DFT results

Calculations on an isolated Rh⁰–Rh⁰ atom pair (lowest-energy spin-unrestricted solution found) with scalar-relativistic ωB97M-V (remark: unlike r2SCAN's) yield a number of excess majority-spin electrons at a distance of 1.2 Å of 0.00 and a number of excess majority-spin electrons at a distance of 1.3 Å of 0.00.
With scalar-relativistic Hartree-Fock, we obtain for an isolated pair of neutral Y and Tc atoms (lowest electronic state found, spin-unrestricted) (remark: unlike r2SCAN's) a number of excess majority-spin electrons at a distance of 0.4 Å of 2 and a number of excess majority-spin electrons at a distance of 1.6 Å of 2.
With scalar-relativistic r2SCAN, we obtain for a two-atom system of uncharged Sr and Mo in free space (lowest-energy spin-unrestricted solution found) (remark: spin-contaminated, so the true ground state's may differ) a number of excess majority-spin electrons at a distance of 2.4 Å of 4 and a number of excess majority-spin electrons at a distance of 2.6 Å of 4.
Calculations on a two-atom system of uncharged La and Ta in free space (lowest-energy spin-unrestricted solution found) with scalar-relativistic r2SCAN yield a number of excess majority-spin electrons at a distance of 0.9 Å of 0.00, a number of excess majority-spin electrons at a distance of 1 Å of 0.00, a number of excess majority-spin electrons at a distance of 1.1 Å of 0.00, a number of excess majority-spin electrons at a distance of 1.2 Å of 2, a number of excess majority-spin electrons at a distance of 1.3 Å of 2 and a number of excess majority-spin electrons at a distance of 1.4 Å of 2.
With scalar-relativistic r2SCAN, we obtain for a two-atom system of uncharged Ne and Se in free space (lowest-energy spin-unrestricted solution found) a number of excess majority-spin electrons at a distance of 1.1 Å of 0.00, a number of excess majority-spin electrons at a distance of 1.2 Å of 0.00, a number of excess majority-spin electrons at a distance of 1.3 Å of 0.00, a number of excess majority-spin electrons at a distance of 1.4 Å of 0.00, a number of excess majority-spin electrons at a distance of 1.5 Å of 0.00 and a number of excess majority-spin electrons at a distance of 1.6 Å of 0.00.
With scalar-relativistic ωB97M-V, we obtain for a two-atom system of uncharged Be and Xe in free space (lowest-energy spin-unrestricted solution found) (remark: unlike r2SCAN's) a number of excess majority-spin electrons at a distance of 0.45 Å of 0.00, a number of excess majority-spin electrons at a distance of 1 Å of 0.00, a number of excess majority-spin electrons at a distance of 1.1 Å of 0.00 and a number of excess majority-spin electrons at a distance of 1.6 Å of 0.00.
With scalar-relativistic r2SCAN, we obtain for an isolated pair of neutral Al and In atoms (lowest electronic state found, spin-unrestricted) a number of excess majority-spin electrons at a distance of 1.1 Å of 2, a number of excess majority-spin electrons at a distance of 1.2 Å of 2, a number of excess majority-spin electrons at a distance of 1.3 Å of 2, a number of excess majority-spin electrons at a distance of 1.4 Å of 2, a number of excess majority-spin electrons at a distance of 1.5 Å of 2 and a number of excess majority-spin electrons at a distance of 1.6 Å of 2.
With scalar-relativistic ωB97M-V, we obtain for an isolated pair of neutral Be and Pb atoms (lowest electronic state found, spin-unrestricted) (remark: unlike r2SCAN's) a number of excess majority-spin electrons at a distance of 0.6 Å of 0.00.
With scalar-relativistic r2SCAN, we obtain for a two-atom system of uncharged Na and Se in free space (lowest-energy spin-unrestricted solution found) a number of excess majority-spin electrons at a distance of 1.8 Å of 1, a number of excess majority-spin electrons at a distance of 2 Å of 1 and a number of excess majority-spin electrons at a distance of 2.2 Å of 1.
Calculations on a two-atom system of uncharged Li and Tl in free space (lowest-energy spin-unrestricted solution found) with scalar-relativistic ωB97M-V (remark: unlike r2SCAN's) yield a number of excess majority-spin electrons at a distance of 2.4 Å of 0.00.
Calculations on a two-atom system of uncharged Be and Hg in free space (lowest-energy spin-unrestricted solution found) with scalar-relativistic r2SCAN yield a number of excess majority-spin electrons at a distance of 1.6 Å of 0.00, a number of excess majority-spin electrons at a distance of 1.8 Å of 0.00, a number of excess majority-spin electrons at a distance of 2 Å of 0.00, a number of excess majority-spin electrons at a distance of 2.2 Å of 0.00, a number of excess majority-spin electrons at a distance of 2.4 Å of 0.00 and a number of excess majority-spin electrons at a distance of 2.6 Å of 0.00.
With scalar-relativistic Hartree-Fock, we obtain for a two-atom system of uncharged Zn and Ge in free space (lowest-energy spin-unrestricted solution found) (remark: unlike r2SCAN's) a number of excess majority-spin electrons at a distance of 0.5 Å of 4 and a number of excess majority-spin electrons at a distance of 0.8 Å of 2.
With scalar-relativistic r2SCAN, we obtain for an isolated pair of neutral Li and Re atoms (lowest electronic state found, spin-unrestricted) a number of excess majority-spin electrons at a distance of 2.2 Å of 4.
With scalar-relativistic LDA, we obtain for a two-atom system of uncharged Y and I in free space (lowest-energy spin-unrestricted solution found) (remark: unlike r2SCAN's) a number of excess majority-spin electrons at a distance of 0.5 Å of 2, a number of excess majority-spin electrons at a distance of 1.5 Å of 2 and a number of excess majority-spin electrons at a distance of 1.6 Å of 0.00.
Calculations on an isolated pair of neutral Tc and Sb atoms (lowest electronic state found, spin-unrestricted) with scalar-relativistic LDA (remark: unlike r2SCAN's) yield a number of excess majority-spin electrons at a distance of 1.1 Å of 0.00, a number of excess majority-spin electrons at a distance of 1.2 Å of 0.00 and a number of excess majority-spin electrons at a distance of 2.2 Å of 2.
Calculations on a two-atom system of uncharged Cu and Os in free space (lowest-energy spin-unrestricted solution found) with scalar-relativistic Hartree-Fock (remark: unlike r2SCAN's) yield a number of excess majority-spin electrons at a distance of 0.7 Å of 3, a number of excess majority-spin electrons at a distance of 1.2 Å of 3, a number of excess majority-spin electrons at a distance of 1.3 Å of 3, a number of excess majority-spin electrons at a distance of 1.4 Å of 5, a number of excess majority-spin electrons at a distance of 1.5 Å of 5 and a number of excess majority-spin electrons at a distance of 1.6 Å of 5.
With scalar-relativistic MP2, we obtain for a two-atom system of uncharged Xe and La in free space (lowest-energy spin-unrestricted solution found) (remark: less sure, as one determinant describes the pair poorly; unlike r2SCAN's) a number of excess majority-spin electrons at a distance of 1.4 Å of 1.
With scalar-relativistic r2SCAN, we obtain for a two-atom system of uncharged Mg and Os in free space (lowest-energy spin-unrestricted solution found) a number of excess majority-spin electrons at a distance of 0.25 Å of 0.00, a number of excess majority-spin electrons at a distance of 0.3 Å of 0.00, a number of excess majority-spin electrons at a distance of 0.35 Å of 0.00, a number of excess majority-spin electrons at a distance of 0.4 Å of 0.00, a number of excess majority-spin electrons at a distance of 0.45 Å of 0.00 and a number of excess majority-spin electrons at a distance of 0.5 Å of 0.00.
Calculations on a two-atom system of uncharged Zn and As in free space (lowest-energy spin-unrestricted solution found) with scalar-relativistic r2SCAN yield a number of excess majority-spin electrons at a distance of 1.2 Å of 1, a number of excess majority-spin electrons at a distance of 1.3 Å of 1, a number of excess majority-spin electrons at a distance of 1.4 Å of 1, a number of excess majority-spin electrons at a distance of 1.5 Å of 1, a number of excess majority-spin electrons at a distance of 1.6 Å of 1 and a number of excess majority-spin electrons at a distance of 1.8 Å of 1.
Calculations on a two-atom system of uncharged Ar and Hf in free space (lowest-energy spin-unrestricted solution found) with scalar-relativistic ωB97M-V (remark: unlike r2SCAN's) yield a number of excess majority-spin electrons at a distance of 1.5 Å of 2.
Calculations on a two-atom system of uncharged Li and Na in free space (lowest-energy spin-unrestricted solution found) with scalar-relativistic r2SCAN yield a number of excess majority-spin electrons at a distance of 0.25 Å of 2, a number of excess majority-spin electrons at a distance of 0.3 Å of 2, a number of excess majority-spin electrons at a distance of 0.35 Å of 2, a number of excess majority-spin electrons at a distance of 0.4 Å of 2, a number of excess majority-spin electrons at a distance of 0.45 Å of 0.00 and a number of excess majority-spin electrons at a distance of 0.5 Å of 0.00.
Calculations on a two-atom system of uncharged Mg and Te in free space (lowest-energy spin-unrestricted solution found) with scalar-relativistic r2SCAN yield a number of excess majority-spin electrons at a distance of 0.7 Å of 0.00, a number of excess majority-spin electrons at a distance of 0.8 Å of 0.00, a number of excess majority-spin electrons at a distance of 0.9 Å of 0.00, a number of excess majority-spin electrons at a distance of 1 Å of 0.00, a number of excess majority-spin electrons at a distance of 1.1 Å of 0.00 and a number of excess majority-spin electrons at a distance of 1.2 Å of 0.00.
With scalar-relativistic r2SCAN, we obtain for an isolated pair of neutral Ar and K atoms (lowest electronic state found, spin-unrestricted) a number of excess majority-spin electrons at a distance of 0.5 Å of 1, a number of excess majority-spin electrons at a distance of 0.6 Å of 3, a number of excess majority-spin electrons at a distance of 0.8 Å of 3, a number of excess majority-spin electrons at a distance of 0.9 Å of 3, a number of excess majority-spin electrons at a distance of 1.1 Å of 1 and a number of excess majority-spin electrons at a distance of 1.2 Å of 1.
Calculations on an isolated pair of neutral Li and Pb atoms (lowest electronic state found, spin-unrestricted) with scalar-relativistic r2SCAN yield a number of excess majority-spin electrons at a distance of 1.5 Å of 3, a number of excess majority-spin electrons at a distance of 1.6 Å of 3, a number of excess majority-spin electrons at a distance of 1.8 Å of 3, a number of excess majority-spin electrons at a distance of 2 Å of 3 and a number of excess majority-spin electrons at a distance of 2.2 Å of 3.